rhombohedral OsCoF6 in R-3, No. 148, (11-20)-oriented surface, slab thickness = 5.2 Å by GGA-PBEsol => surface energy per unit area 0.87 J/m2
Fe4IrAl5 in P4/mmm, (110) surface, 8.2 Å film by HISS (remark: doubtful: it includes the strain energy of another functional's geometry) => surface energy per unit area 0.97 J/m2
rhombohedral AlZn3Sc4 in R-3m, No. 166, (11-20)-oriented surface, slab thickness = 4.7 Å by HSE12 (remark: doubtful: it includes the strain energy of another functional's geometry) => surface energy per unit area 1.51 J/m2
Nb5Se4 in I4/m, (110) surface, 20.9 Å film by GGA-PBEsol => surface energy per unit area 0.77 J/m2
hexagonal ZrHfN2 in P63/mmc, No. 194, (11-20)-oriented surface, slab thickness = 6.3 Å by GGA-PBEsol => surface energy per unit area 2.82 J/m2
orthorhombic PtSr2H6 in Cmce, No. 64, (110)-oriented surface, slab thickness = 5.1 Å by GGA-PBEsol => surface energy per unit area 0.68 J/m2
CaY3Zr2N6 in C2/m, (100) surface, 14.2 Å film by r²SCAN => surface energy per unit area 1.31 J/m2
orthorhombic MoTa2Zr2C5 in Imm2, No. 44, (010)-oriented surface, slab thickness = 4.5 Å by PET-OMat-S (machine-learned potential) => surface energy per unit area 1.39 J/m2
Hf2CN in P4/nmm, (110) surface, 6.8 Å film by HSE (remark: doubtful: it includes the strain energy of another functional's geometry) => surface energy per unit area 1.70 J/m2
rhombohedral Sn3Pt2 in R-3c, No. 167, (10-11)-oriented surface, slab thickness = 11.1 Å by HSE (remark: doubtful: it includes the strain energy of another functional's geometry) => surface energy per unit area 1.05 J/m2
rhombohedral Ga2Zn2Pt2Sc in R-3m, No. 166, (0001)-oriented surface, slab thickness = 20.7 Å by GGA-PBEsol => surface energy per unit area 1.34 J/m2
monoclinic RuSbAs in P21/c, No. 14, (100)-oriented surface, slab thickness = 10.8 Å by r²SCAN => surface energy per unit area 1.21 J/m2
GaAl5 in P-6m2, (11-20) surface, 8.5 Å film by MS0 (remark: doubtful: it includes the strain energy of another functional's geometry) => surface energy per unit area 0.97 J/m2
Ta5Pd in P4/mmm, (110) surface, 4.6 Å film by DFT-LDA (remark: doubtful: it includes the strain energy of another functional's geometry) => surface energy per unit area 2.83 J/m2
rhombohedral Bi2YLa in R-3m, No. 166, (11-20)-oriented surface, slab thickness = 11.3 Å by HSE (remark: doubtful: it includes the strain energy of another functional's geometry) => surface energy per unit area 0.99 J/m2
tetragonal Ru5Nb2Ti3 in P4/mmm, No. 123, (101)-oriented surface, slab thickness = 9.0 Å by PET-OMat-S (machine-learned potential) => surface energy per unit area 2.62 J/m2
monoclinic MoTa2HfC4 in C2/m, No. 12, (010)-oriented surface, slab thickness = 4.7 Å by r²SCAN => surface energy per unit area 3.46 J/m2
tetragonal NbZr3HfN5 in I4mm, No. 107, (110)-oriented surface, slab thickness = 9.0 Å by GGA-PBEsol (remark: doubtful: the cells may differ in a second way, such as a distortion that only some of them made, so their differences needn't come from the stated change) => surface energy per unit area 1.56 J/m2
orthorhombic NiV5 in Cmmm, No. 65, (010)-oriented surface, slab thickness = 12.0 Å by HSE (remark: doubtful: it includes the strain energy of another functional's geometry) => surface energy per unit area 3.22 J/m2
tetragonal InRh2Y3 in P4/mmm, No. 123, (110)-oriented surface, slab thickness = 4.8 Å by vdW-DF2 (remark: doubtful: it includes the strain energy of another functional's geometry) => surface energy per unit area 0.78 J/m2
tetragonal BaLi2GeO4 in I-42m, No. 121, (100)-oriented surface, slab thickness = 13.4 Å by BEEF-vdW (remark: doubtful: it includes the strain energy of another functional's geometry) => surface energy per unit area 0.79 J/m2
monoclinic In3Se2S2 in C2/m, No. 12, (110)-oriented surface, slab thickness = 7.4 Å by BEEF-vdW (remark: doubtful: it includes the strain energy of another functional's geometry) => surface energy per unit area 0.43 J/m2
tetragonal Ti4HfN5 in I4/mmm, No. 139, (110)-oriented surface, slab thickness = 6.4 Å by HSE (remark: doubtful: it includes the strain energy of another functional's geometry) => surface energy per unit area 1.34 J/m2
hexagonal AlZrMg in P-62m, No. 189, (10-10)-oriented surface, slab thickness = 6.8 Å by DFT-LDA (remark: doubtful: it includes the strain energy of another functional's geometry) => surface energy per unit area 1.68 J/m2
tetragonal ZnTa8 in I4/mmm, No. 139, (100)-oriented surface, slab thickness = 9.6 Å by HSE (remark: doubtful: it includes the strain energy of another functional's geometry) => surface energy per unit area 2.96 J/m2
monoclinic Ag5Pt2 in C2/m, No. 12, (001)-oriented surface, slab thickness = 12.4 Å by EAM (force field) => surface energy per unit area 1.06 J/m2
RhIn2 in I4/mcm, (101) surface, 10.7 Å film by GGA-PBEsol => surface energy per unit area 1.04 J/m2
orthorhombic Pu in Fddd, No. 70, (100)-oriented surface, slab thickness = 9.6 Å by HSE (remark: doubtful: it includes the strain energy of another functional's geometry) => surface energy per unit area 1.64 J/m2
tetragonal AgAuSc in I4mm, No. 107, (110)-oriented surface, slab thickness = 9.9 Å by GGA-PBEsol => surface energy per unit area 1.28 J/m2
tetragonal Cu2PS4 in I-42m, No. 121, (101)-oriented surface, slab thickness = 13.8 Å by DFT-LDA (remark: doubtful: it includes the strain energy of another functional's geometry) => surface energy per unit area 0.39 J/m2
hexagonal CaBaAs2 in P-6m2, No. 187, (11-20)-oriented surface, slab thickness = 11.8 Å by r2SCAN+D4 => surface energy per unit area 0.86 J/m2
BaPdZn2 in Cmcm, (110) surface, 11.8 Å film by SevenNet-0 (machine-learned potential) => surface energy per unit area 0.60 J/m2